compound  space group  theory  E_f [eV/atom]
Ag8Hf4(AsO4)(PO4)7  P1  r2SCANh  -2.2